DFT results

| compound | symmetry | system | functional | result |
|---|---|---|---|---|
| monoclinic Co2Pt2PdNi | C2/m | +1% (001) biaxial strain, out-of-plane dimension fixed | MACE-MPA-0 (machine-learned potential) | total energy per atom referenced to zero strain 3.942 meV atom⁻¹; mean in-plane stress σ_∥ (positive = tensile) 4.551 GPa |
| cubic CsAlO2 | Fd-3m | -1% biaxial strain parallel to (001) | PET-OMat-S (machine-learned potential) | total energy per atom referenced to zero strain 1.086 meV atom⁻¹; mean in-plane stress σ_∥ (positive = tensile) -1.020 GPa |
| monoclinic HfZrO4 | Pc | +1.6% (001) biaxial strain, out-of-plane dimension fixed | PET-OMAD-S (machine-learned potential) | total energy per atom referenced to zero strain 8.816 meV atom⁻¹; mean in-plane stress σ_∥ (positive = tensile) 7.924 GPa |
| monoclinic Pb6S5Se | C2/m | -3% biaxial strain parallel to (100) | PBEsol | total energy per atom referenced to zero strain 17.46 meV atom⁻¹; mean in-plane stress σ_∥ (positive = tensile) -3.687 GPa |
| rhombohedral SnSi4C5 | R3m | -1.2% biaxial strain parallel to (10-10) | PET-OMAD-S (machine-learned potential) | total energy per atom referenced to zero strain 4.810 meV atom⁻¹; mean in-plane stress σ_∥ (positive = tensile) -5.769 GPa |
| tetragonal TiNiSi2 | P4/mmm | +1% biaxial strain parallel to (001) | PET-OMat-S (machine-learned potential) | total energy per atom referenced to zero strain 1.674 meV atom⁻¹; mean in-plane stress σ_∥ (positive = tensile) 2.011 GPa |
| AlGaP2 | P3m1 | +2% biaxial strain in the (0001) plane | GFN1-xTB (tight binding) | total energy per atom referenced to zero strain 8.191 meV atom⁻¹; mean in-plane stress σ_∥ (positive = tensile) 2.874 GPa |
| CdZn2Te3 | P3m1 | -2% uniaxial strain along [1-100] | PET-MAD-S 1.6 (machine-learned potential) | total energy per atom referenced to zero strain 1.936 meV atom⁻¹; uniaxial stress (tension positive) -1.025 GPa |